formula	space group	functional	bulk over shear modulus	longitudinal sound speed [km/s]	transverse sound speed [km/s]	mean sound speed [km/s]	Debye temperature [K]	minimum lattice thermal conductivity [W/(m K)]
monoclinic TiOF	P2/m	r²SCAN+U	2.24	8.23	4.35	4.87	649	1.9